Computed values

With r2SCAN+D3(BJ), we obtain for a neutral Al vacancy (V(Al)) (site 2 of 4) in ordered Ga0.5Al0.5Te0.25Se0.75 in P3m1, #156 (periodic cell with 48 atoms) an average outward breathing displacement of the defect's nearest neighbours of -0.055 Å and a largest atomic shift in the host crystal of 0.556 Å.
Calculations on a neutral B vacancy (V(B)) in NbBSe in R-3m, #166 (periodic cell with 24 atoms) with r2SCAN+D3(BJ) yield an average outward breathing displacement of the defect's nearest neighbours of 0.035 Å and a largest atomic shift in the host crystal of 0.071 Å.
With r²SCAN, we obtain for a neutral Ga vacancy (V(Ga)) (next to 2 As and 2 P) in InGa2PAs2 in Cm, #8 (periodic cell with 36 atoms) an average outward breathing displacement of the defect's nearest neighbours of -0.144 Å and a largest atomic shift in the host crystal of 0.325 Å.
Calculations on a neutral Al vacancy (V(Al)) (next to 6 Al and 6 Ga) in ordered Ga0.4Al0.6 in R-3m, #166 (periodic cell with 65 atoms) with GGA-PBEsol yield an average outward breathing displacement of the defect's nearest neighbours of -0.068 Å and a largest atomic shift in the host crystal of 0.110 Å.
With r²SCAN, we obtain for a neutral Ga vacancy (V(Ga)) (site 5 of 6) in Ga6P3As2Sb in Cm, #8 (periodic cell with 36 atoms) an average outward breathing displacement of the defect's nearest neighbours of -0.239 Å and a largest atomic shift in the host crystal of 0.735 Å.
With r²SCAN, we obtain for neutral Sn on the Zr site (Sn(Zr)) in Zr6AuSn in Pm-3, #200 (periodic cell with 32 atoms) an average outward breathing displacement of the defect's nearest neighbours of 0.024 Å and a largest atomic shift in the host crystal of 0.099 Å.
Calculations on a neutral Pd vacancy (V(Pd)) (site 4 of 5) in ScNbPd14 in P4/mmm, #123 (periodic cell with 32 atoms) with r²SCAN yield an average outward breathing displacement of the defect's nearest neighbours of -0.049 Å and a largest atomic shift in the host crystal of 0.074 Å.
With r²SCAN, we obtain for neutral Zn on the Hg site (Zn(Hg)) (site 2 of 3) in CdHg3Zn3Te7 in R3m, #160 (periodic cell with 42 atoms) an average outward breathing displacement of the defect's nearest neighbours of -0.154 Å and a largest atomic shift in the host crystal of 0.197 Å.
Calculations on a neutral Sb-on-In antisite (site 6 of 6) in In6P2AsSb3 in Pm (24-atom cell) with r²SCAN yield an average outward breathing displacement of the defect's nearest neighbours of 0.098 Å and a largest atomic shift in the host crystal of 0.350 Å.
Calculations on neutral Ni on the Mg site (Ni(Mg)) in MgCu4Sn-type MgPrNi4 (periodic cell with 24 atoms) with GGA-PBEsol yield an average outward breathing displacement of the defect's nearest neighbours of -0.032 Å and a largest atomic shift in the host crystal of 0.148 Å.
With r²SCAN, we obtain for neutral Cu on the Pt site (Cu(Pt)) in PtPd6Cu in P4/mmm, #123 (periodic cell with 32 atoms) an average outward breathing displacement of the defect's nearest neighbours of -0.027 Å and a largest atomic shift in the host crystal of 0.035 Å.
Calculations on neutral S on the Te site (S(Te)) (site 3 of 3) in ordered GaTe0.375Se0.125S0.5 in P1, #1 (periodic cell with 32 atoms) with rVV10 yield an average outward breathing displacement of the defect's nearest neighbours of -0.093 Å and a largest atomic shift in the host crystal of 0.099 Å.
Calculations on neutral Se on the Sn site (Se(Sn)) (site 3 of 3) in CdSn5Se6 in C2/m, #12 (periodic cell with 36 atoms) with r²SCAN yield an average outward breathing displacement of the defect's nearest neighbours of 0.204 Å and a largest atomic shift in the host crystal of 1.017 Å.
With r²SCAN, we obtain for a neutral In vacancy (site 5 of 6) in In6PAs4Sb in P3m1 (36-atom cell) an average outward breathing displacement of the defect's nearest neighbours of -0.525 Å and a largest atomic shift in the host crystal of 0.627 Å.
Calculations on a neutral Ge vacancy (site 8 of 11) in SnGe15 in Amm2 (32-atom cell) with r²SCAN yield an average outward breathing displacement of the defect's nearest neighbours of -0.263 Å and a largest atomic shift in the host crystal of 0.305 Å.
With r²SCAN, we obtain for neutral Ru on the Sr site (Ru(Sr)) in SrRu2IrGa4 in R-3m, #166 (periodic cell with 32 atoms) an average outward breathing displacement of the defect's nearest neighbours of -0.082 Å and a largest atomic shift in the host crystal of 0.104 Å.